## GeSSe, sheet, +2.4% uniaxial strain in its plane, at right angles to a shortest lattice vector, other dimensions held
PW91 results
remark: doubtful
E_vac − E_VBM: 5.80 eV

## CuGaF₄ (Cmmm), same cell size and shape as CuInF₄
PW91 results
largest local magnetic moment (spin contribution): 0.116 μ_B

## Zn2SeS (P3m1), -1% uniaxial strain along [11-20]
DFT-PBEsol results
lowest optical-branch frequency at the BZ center (negative for an imaginary mode): 44.51 cm^-1
mean clamped-ion dielectric constant: 6.637
polarization-averaged long-wavelength refractive index: 2.576

## Cd3BN3 (P4/mmm)
DFT-PBEsol results
volume: 13.2 Å³ per atom

## Ga₃ScO₆ (R3), same cell size and shape as Ga₃AlO₆
DFT-PBEsol results
mean NN distance: 1.897 Å
average nearest-neighbor distance at the 6-coordinate Sc site: 2.063 Å

## K₂HgSnCl₆ (P4/mmm), same cell size and shape as K₂PbSnCl₆
PBE+SOC results
electronic DOS in a window of about ±0.2 eV centered on the Fermi energy: 0.049 states/eV per atom

## SnSi₂Ge₃ (Imm2), uniaxial strain ε = -2% along [010]
DFT-PBEsol results
calculated energy band gap: 0.25 eV

## In4GaP5 (Cm), +3% biaxial strain in the (010) plane
DFT (LDA) results
volume: 24.7 Å³ per atom

## WMo2C3 (P-6m2), at 3 GPa
DFT (r2SCAN) results
electronic DOS in a window of about ±0.2 eV centered on the Fermi energy: 0.178 states/eV per atom

## ordered Ge₀.₂₅Si₀.₇₅ (P-6m2), (11-20) plane strained biaxially by +1.5%
optB88-vdW results
strain-induced change in total energy: 5.503 meV per atom
mean biaxial stress (tension positive): 2.756 GPa

## MgLaScO₄ (I4mm), at 8 gigapascals
DFT-PBEsol results
cell parameter a: 3.732 Å
cell length c: 11.57 Å
D_calc: 5.610 g cm⁻³
mean NN distance: 1.958 Å
shortest bond length from Sc to its first coordination sphere: 2.019 Å
d_max from Sc to its first coordination shell: 2.019 Å

## RuRh (C2/m), -1.6% biaxial strain in the (100) plane
DFT-PBE results
volume: 13.6 Å³ per atom